First-principles data

| compound | space group | theory | remark | energy of mixing from GaBiV2O8 and AlBiV2O8 in the P-1 structure [meV/atom] |
|---|---|---|---|---|
| AlGaBi2V4O16 | P1 | WC | doubtful: it includes the strain energy of another functional's geometry | 0.579 |